Q: What does r²SCAN give for La4Ir2Cu [C2/m]?
A: The resistivity–mean free path product along the worst axis is 27.2 ×10⁻¹⁶ Ω m².

Q: What does r²SCAN give for orthorhombic NdNiSn [#62]?
A: The resistivity–mean free path product along the worst axis is 27.7 ×10⁻¹⁶ Ω m².

Task: estimate the r²SCAN result for monoclinic Fe6Zn2Al [#12].
Answer: resistivity–mean free path product along the worst axis 13.6 ×10⁻¹⁶ Ω m² and transport spin polarization Pt 74 %

Task: estimate the r²SCAN result for orthorhombic U2CoC2H [#71].
Answer: resistivity–mean free path product along the worst axis 55.8 ×10⁻¹⁶ Ω m² and transport spin polarization Pt -51 %

Q: What does r²SCAN+U give for orthorhombic CoO2 [#58]?
A: The resistivity–mean free path product along the worst axis is 786 ×10⁻¹⁶ Ω m² and the transport spin polarization Pt is -100 %.

Q: What does r²SCAN give for tetragonal Pd12Pt3In [#123]?
A: The resistivity–mean free path product along the worst axis is 14.4 ×10⁻¹⁶ Ω m² and the transport spin polarization Pt is 19 %.

Task: estimate the r²SCAN result for tetragonal HoCoC [#131].
Answer: resistivity–mean free path product along the worst axis 97.9 ×10⁻¹⁶ Ω m²

Q: What does r²SCAN give for orthorhombic Ti3FeN [#63]?
A: The resistivity–mean free path product along the worst axis is 79.8 ×10⁻¹⁶ Ω m².

Q: What does r²SCAN+rVV10 give for monoclinic In2SnBi2 [#12]?
A: The resistivity–mean free path product along the worst axis is 10.4 ×10⁻¹⁶ Ω m².

Q: What does r²SCAN give for trigonal ScTi3Sn2C2 [#156]?
A: The resistivity–mean free path product along the worst axis is 34.0 ×10⁻¹⁶ Ω m².

Task: estimate the r²SCAN result for tetragonal Mg5Au4Al [#123].
Answer: resistivity–mean free path product along the worst axis 10.9 ×10⁻¹⁶ Ω m²

Task: estimate the r²SCAN result for rhombohedral Y4Ru2Pt [#166].
Answer: resistivity–mean free path product along the worst axis 26.2 ×10⁻¹⁶ Ω m²